| Formula | Space group | System | Functional | Remark | Result |
|---|---|---|---|---|---|
| clean ruthenium (0001) surface | - | reaction Hf(OtBu)4 → Hf(OtBu)3* + OtBu* (Hf(OtBu)4 = tetrakis(tert-butoxo)hafnium) at a full inhibitor layer of acetylacetone (enol) (bound by Hacac → C5H7O2* + ½ H2; 2.5 per nm²), 1.57 nm² cell, gas at 10 Pa | transition-state theory on r²SCAN+rVV10 | not checked against measurements; an unconfirmed saddle; the inhibitors move aside, over an unknown barrier; the product can fall back, so it assumes a further step that takes 1 s; with estimated vibrations | log₁₀ of the net reaction rate per surface site (s⁻¹) at 150 °C, side reactions ignored -16.8; log₁₀ of the net reaction rate per surface site (s⁻¹) at 250 °C, side reactions ignored -15.8; log₁₀ of the net reaction rate per surface site (s⁻¹) at 350 °C, side reactions ignored -16.0 |
| In2O3 (bulk) | Ia-3 | etch reaction 1/2 In2O3(s) + 3 CH3OH(g) → In(OCH3)3(g) + 1.5 H2O(g) | ωB97M-V//r²SCAN+rVV10 | only r2SCAN+rVV10 has a lab check's verdict | overall reaction energy per removed atom 2.87 eV |
| dissociative ionization of gaseous IrO(OH)2 to IrO(OH)⁺ + OH + 2e⁻ by electron impact | - | - | CCSD(T)//ωB97X-D3(BJ) | not checked against measurements | E_th (thermochemical, 0 K) 12.50 eV |
| *CH3NCH → *CH3NC + *H over Mo(321) | - | - | rev-vdW-DF2 | this method missed its lab check | activation energy from the adsorbed reactant 0.51 eV |
| free-standing (110) slab of tetragonal (P42/nmc) HfO2 with 2 cation layers | - | indexed on a 3.6 × 3.6 × 5.2 Å cell, with 2 H2O taken up on each face per 26 Å² cell | r²SCAN on r²SCAN+rVV10 geometries | not checked against measurements; sensitive to the arrangement of H | absolute vacuum-level difference between the two surfaces 0.01 eV |
| TiO2 | P42/mnm | rutile-type structure | r²SCAN | - | Bader charge of O (on the site beside 3 Ti) -1.18 e; Bader charge of Ti (on the site beside 6 O) 2.37 e |
| diamond cubic Si | Fd-3m | I on Si's site | r²SCAN | may be far off, from a poor partition | Bader charge on I for defect charge state q = +2 -0.32 e; Bader charge on I for defect charge state q = +1 -0.30 e; Bader charge on I for defect charge state q = 0 -0.34 e |
| OH-terminated α-Al2O3(0001) with a bridging OH density of 15.3 nm⁻² | - | ordered monolayer of the silanetriol C10H7F17O3Si (O-H* + R-Si(OH)3 → O-Si(OH)2R* + H2O, R = 1H,1H,2H,2H-perfluorodecyl), 2.56 molecules per nm², 1 per cell | rev-vdW-DF2 | this kind of calculation missed its lab check; such tilts were far too large; the silanes aren't cross-linked | cant angle of the chains from the surface normal 53 ° |
| reaction Al(CH3CH(CH3)O)(N(CH3)2)* → Al(CH3CH(CH3)O)* + N(CH3)2* on Al-terminated γ-TiAl(110) | - | - | RPBE//rev-vdW-DF2 | this method puts whole depositions too far uphill | ΔE of reaction with adsorbates at infinite separation 0.44 eV |
| pyridine adsorbed on bare GaAs(110) | - | coverage 0.74 per nm², intact | rev-vdW-DF2//r²SCAN+rVV10 | the same calculation in r2SCAN+rVV10 missed its lab check | adsorption energy (negative if bound) -1.17 eV |
| reaction SnO(OH)(g) + e⁻ → Sn(OH)(g) + O⁻(g) | - | - | ωB97M-V//ωB97X-D3(BJ) | not checked against measurements | E_th (thermochemical, 0 K) 2.07 eV |
| transition state of the gas-phase abstraction Pt(MeCp)(CH3)3 + H → Pt(cyclo[C(CH2)CHCHCHCH])(CH3)3 + H2 | - | doublet path | ωB97X-D3(BJ) | - | length of the breaking C–H bond 1.32 Å; Mayer bond order (MBO) of the C–H bond being broken 0.51; d(H–H) of the forming bond 0.97 Å; Mayer bond index of the incipient H–H bond 0.48 |
| amorphous indium zinc oxide with an atomic In:Zn ratio of 1:1 | - | O atom (bonded to 4 In; 2.72 Å from the defect) at an O vacancy (charge +2; the missing O was bonded to 4 In; nearest metals In at 2.1 Å, In at 2.3 Å, In at 2.3 Å, In at 2.6 Å and Zn at 3.0 Å) | r²SCAN | such values missed their lab check; a learned potential made the glass | oxygen-17 quadrupolar coupling C_Q 2.12 MHz; electric field gradient asymmetry parameter 0.57 |
| gaseous LaCl3(py) | - | py: pyridine | PBE0-D3(BJ) | - | shortest La-Cl distance, centre to ligand 2.599 Å; longest La-Cl bond length, centre to ligand 2.616 Å; R(La-N), central atom-ligand 2.583 Å; IAO net atomic charge on the central lanthanum atom 1.13 e; central-atom La charge from Bader charge analysis 2.11 e |
| the gas-phase ion-pair formation e⁻ + AlMe(iBu) → AlMe⁺ + iBu⁻ + e⁻ | - | - | PBE0-D3(BJ)//ωB97X-D3(BJ) | not checked against measurements | E_th (thermochemical, 0 K) 9.52 eV |
| AlN(10-10), with one OH on each top Al and one H on each top N | - | reaction O-H* + Hf(NMe2)4 → O-Hf(NMe2)3* + HNMe2 (first ligand exchange), 0.93 nm² cell | r²SCAN+rVV10 | this method missed its lab check on barriers; no saddle was found; the barrier from the intact adsorbed state is unknown | E_act, measured from the start of the reaction coordinate 0.00 eV; E_a,overall incl. desorption (largest energy increase from any state to a later one) 1.18 eV |